Calculated properties

PBEsol predicts that Σ3 (112)[11̄0] symmetric tilt grain-boundary diffusion of interstitial F in CsCl-type NiAl (remark: not checked against measurements) has a segregation energy relative to the same defect in bulk NiAl (negative = favourable) of -0.81 eV.
r2SCAN+rVV10 gives vacancy-compensated antipolar Pbca-Hf₀.₅Zr₀.₅O₂ (6.25 cation% Al, 3.12 cation% Ti, 1.56% of O sites vacant) (stress-free, one quasi-random Zr15Hf14Al2TiO63 cell) an average Bader charge of Al of 2.60 e, an average Bader charge of Hf of 2.73 e, an average Bader charge of Zr of 2.69 e, an average Bader charge of Ti of 2.31 e and an average Bader charge of O of -1.36 e.
HSE06 ΔSCF on r2SCAN+rVV10 geometries predicts that a Cl atom (bonded to Sn; Cl-Sn 2.34 Å) of intact adsorbed SnCl4 on Si(100)-(2×1) with every dimer capped by one OH and one H, the OH groups aligned on one side of the row (coverage 0.85 per nm²) (remark: its lab check passed, but had no case like this; the surface is metastable, as it has a lower form; at best metastable, as a reacted form is lower; less sure, as electrons probably drifted into a level that the hole pulls down) has a Cl 2p3/2 core ionization energy (relative to the vacuum level of the surface with no adsorbate, calibrated using one experimental peak) of 203.43 eV.
r2SCAN gives a Ga atom (bonded to 4 O; 3.19 Å from the defect) at an O vacancy (charge 0; the missing O was bonded to 1 Ga and 3 Zn; nearest metals Ga at 1.6 Å, Zn at 1.7 Å, Zn at 2.6 Å, Zn at 2.8 Å and Ga at 3.2 Å) in a-GaZnO (Ga:Zn = 1:5) (remark: not checked against measurements; a learned potential made the glass; with the core hole its sign may differ) an initial-state contribution to the Ga 1s binding energy shift from the average over Ga atoms in the defect-free film of -0.21 eV and an initial-state gallium 1s core-electron binding energy minus that of the same atom without the defect of 0.08 eV.
r2SCAN on r2SCAN+rVV10 geometries gives a free-standing (001) film of 6 cation layers cut from polar orthorhombic (Pca21) ZrO2 (polar axis c, 1×2 cell, with 2 × (OH⁻ added on the positive face and H⁺ added on the negative face), doped with 1 Nb for Zr and 1 N for O per 53 Å² cell, dopants in the middle layers) (remark: not checked against measurements) a Nb solution energy with monoclinic NbON as source and monoclinic ZrO₂ as sink of 0.489 eV per Nb.
r2SCAN+rVV10 gives one He atom in amorphous GeSe2 (at one cell's bottleneck, centred 2.58 Å from the nearest atom of the undisturbed glass, closest contact He to Se 2.72 Å, at the transition state) (remark: a learned potential made the glass) a largest harmonic wavenumber of the guest species with the host immobilized of 360 cm^-1 and a 2nd highest harmonic normal-mode frequency of the gas species with the glass network fixed of 250 cm^-1.
r2SCAN predicts that an O atom (bonded to 1 In and 2 Ga at 1.85 to 2.04 Å) in amorphous In-Ga-Zn oxide (In:Ga:Zn = 3:1:1) (defect-free, quenched sample 6) (remark: such values missed their lab check; a learned potential made the glass) has a ¹⁷O quadrupole coupling C_Q (eQV_zz/h) of 5.00 MHz and an electric-field-gradient (EFG) asymmetry η of 0.29.
r2SCAN + one-dimensional multiphonon theory with HSE06 coupling gives a silicon-on-carbon antisite neighboring a magnesium-for-silicon substitution in 4H-carborundum (on the quasi-cubic site of C and the quasi-cubic site of Si, net spin 0 μB at charge 0 and 1 μB at charge -1) (remark: other routes probably dominate; such values missed their lab check badly, and real capture can be far faster) a σ_n (direct multiphonon, 300 K, q = 0) of 1.2e-21 cm² and a hole trapping cross-section at 300 K, direct multiphonon mechanism, trap charge -1 before capture of 5.1e-19 cm².
r2SCAN+rVV10 predicts that a freestanding (101)-oriented tetragonal ZrO₂ (P42/nmc) thin film with a thickness of 6 cation layers (indexed on a 3.6 × 3.6 × 5.2 Å cell, bare, doped with 1 Ca for Zr and 1 O vacancy per 45 Å² cell, dopants in the outermost cation layer) (remark: this method missed its lab check; the doped film is only metastable with the dopants in the middle; includes a rearrangement of a face with the dopants in the middle) has a segregation energy of Ca from the film's middle, negative if favorable of -1.540 eV per Ca.
LDA gives a CuInP₂S₆-type monolayer of CuAlP₂S₆ (in a form that is antipolar, with alternate rows of cells reversed, on the polar form's lattice) (remark: not checked against measurements) an E − E_polar of -83.1 meV per 10-atom cell.
PBEsol on r2SCAN+rVV10 geometries predicts that an MFM capacitor at 0 V (ferroelectric: Pca21 Hf₀.₅Zr₀.₅O₂ (111), both electrodes: Rh (111)) (6 cation planes thick, ordered alloy, fcc Rh strained to fit the film, abrupt single-domain model, polarization counted from cubic fluorite, with 1 O added for each outermost cation at its top interface, polarized away from the top interface) (remark: not checked against measurements) has an electric field in the film perpendicular to the interfaces (positive in the polarisation direction) of -3.6 MV/cm.
PBEsol ΔSCF on r2SCAN+rVV10 geometries predicts that an O atom (bonded to C; O-C 1.16 Å; one of 3 alike) of intact adsorbed Ni(CO)4 on pristine (010) facet of Pnma NiSi (smallest lattice constant b) (coverage 0.89 per nm²) (remark: not checked against measurements; the thin slab distorts; the surface is metastable, as it has a lower form; partly dissociated, with a bond stretched by over 18%; at best metastable, as a reacted form is lower) has a ΔBE(O 1s) vs. O bonded to C in Ni(CO)₄(g) (adsorbate-free surface work function Φ added) of -3.58 eV.
HSE06 on r2SCAN geometries predicts that an interstitial Y atom in a-SiO₂ with an OH:Si ratio of 1:6 (charge +1, mean over cells) (remark: not checked against measurements; the glass is a bond-switching model; a lower path may be missing; a saddle is unconfirmed) has a barrier for 10 Å migration out of its deepest site of 4.11 eV.
LDA on PBEsol geometries gives Ru₃₆Al₅₄O₁₀ (amorphous) (melt-quenched) (remark: its elements have begun to separate, so it may depend on the cell's size; a learned potential made the glass) a DOS at E_F of 0.46 states/(eV atom).
HSE06 predicts that the nitrogen vacancy with an added hydrogen atom near the interface of Al₂SiO₅ deposited on GaN(0001) (0.8 Å into the GaN from interface 2, the N face, (000-1), of GaN against Al2SiO5) (remark: one site in one model; the passivant doesn't stay bonded at the defect; includes a wider rearrangement of the stack; its depth differs with its charge; this method missed its lab check) has a thermodynamic charge-state transition energy (+4/+2) from the valence band top of GaN of 0.59 eV and a thermodynamic charge-state transition energy (+2/0) from the valence band top of GaN of 2.40 eV.
ωB97M-V/SMD//B3LYP-D4 gives H₃PO₄-promoted Si–O bond cleavage by water in the titanium silicate cluster SiF₃-OTi(OH)₃ in aqueous solution (3 further explicit waters, etchant at 1 mol/L, associative path) (remark: this method missed its lab check; includes the metal's uptake of water; the metal may hold too few waters; forms with a further bridge, which can be much lower, were left out) a relative electronic energy of intermediate 3 (adduct, separated reactants as zero) of -87.6 kJ mol⁻¹, an electronic energy of the fourth transition state relative to the separated reactants (Si-O breaks and H transfer) of -56.5 kJ/mol and an E_el(product complex) − E_el(separated reactants) of -53.0 kJ mol⁻¹.